compound, symmetry, method, remark, highest optical phonon frequency at Γ [1/cm]
TiHf2, Cmmm, DFT (PBEsol), without LO-TO splitting, 178